DFT-r2SCAN predicts that La2Rh4AgSn3 (P-4m2) has an unscreened Drude plasma frequency ħω_p of 3.42 eV, a smallest principal value of unscreened ħω_p of 2.73 eV, a lowest plasmon energy of 12.12 eV, a −Re(ε)/Im(ε) at a wavelength of 633 nm of 0.06, a total solar absorptance of an opaque surface of 42 % and a T_lum (film thickness 10 nm) of 26 %. r2SCAN+U gives Am₂ZrTiO₆ (I4/m, No. 87) an avg. Bader vol. (Am) of 19.1 Å³, an avg. Bader vol. (Zr) of 9.8 Å³, an avg. Bader vol. (Ti) of 7.0 Å³ and an avg. Bader vol. (O) of 12.3 Å³. DFT-r2SCAN gives Ca₂TaPt₃Ge₄ (P-4m2, No. 115) a N(EF) of 0.36 per eV per atom. DFT-r2SCAN gives SrLaIn6 (P4/mmm) a σ_abs/V for a small spherical nanoparticle in water at λ = 400–700 nm of 16 μm²/μm³ and a σ_abs/V for a small spherical nanoparticle in water at λ = 700–1350 nm of 2.6 μm²/μm³. DFT-r2SCAN gives Sc₂RhPdGa₄ (Amm2, No. 38) an optical dielectric constant (real part, 633 nm) of -1.8 and an optical dielectric constant (imaginary part, 633 nm) of 16. r2SCAN+rVV10 gives C₂₃H₁₄O₃ (P-1, No. 2) a computed band gap of 2.23 eV. DFT-r2SCAN gives ScHfTi (P-6m2) a N(EF) including spin-orbit coupling of 0.81 per eV per atom and a spin-orbit-corrected cohesive energy E_coh of 4.84 eV atom⁻¹. DFT-r2SCAN gives Bi₃GaSb₂O₁₁ (Pc, No. 7) a me* of 2.90 mₑ. DFT-r2SCAN gives Na₂SiN₂ (Ibam, No. 72) an avg. Bader vol. (Na) of 8.7 Å³, an avg. Bader vol. (Si) of 3.5 Å³ and an avg. Bader vol. (N) of 20.5 Å³. r2SCAN+rVV10 gives C₁₁H₁₅BO₃ (P-1, No. 2) a dNN(H–O) of 0.98 angstrom, a dNN(C–H) of 1.09 angstrom, a dNN(B–O) of 1.36 angstrom, a dNN(C–C) of 1.39 angstrom and a dNN(C–O) of 1.42 angstrom. r2SCAN+U+rVV10 gives C₂H₁₄F₂Fe₂N₂O₁₀S₂ (P-1, No. 2) a me* (DOS) of 20 mₑ, a conduction-band effective DOS at 300 K of 2.3e+21 cm⁻³, a CB1–CB2 separation within the CBM spin channel of 0.04 eV, an energy separation to the opposite-spin conduction band minimum of 0.01 eV, a density of states effective mass of holes of 27 mₑ and an effective density of states for holes at T = 300 K of 3.5e+21 cm⁻³. DFT-r2SCAN predicts that Zr₂Ni₃Ge (P6₃/mmc, No. 194) has a volume per atom of 14.4 A^3/atom. DFT-r2SCAN predicts that Nb₃Ru (Cmcm, No. 63) has a formation energy from the elements of -0.23 eV atom⁻¹. DFT-r2SCAN predicts that Mg₂PuN₃ (Pnma, No. 62) has an avg. Bader vol. (Mg) of 5.0 Å³, an avg. Bader vol. (Pu) of 15.2 Å³ and an avg. Bader vol. (N) of 15.4 Å³. DFT-r2SCAN gives ordered RhSb₀.₅As₀.₅ (Pmc2₁, No. 26) a colour parameter L* of 77, a CIELAB a* of -2, a yellowness (b*) of 4 and a chroma C* of 4. DFT-r2SCAN gives the 193Ir Mössbauer spectrum of Sr2YIrO6 (P21/c) a chemical isomer shift of Ir relative to iridium metal of -0.06 mm/s.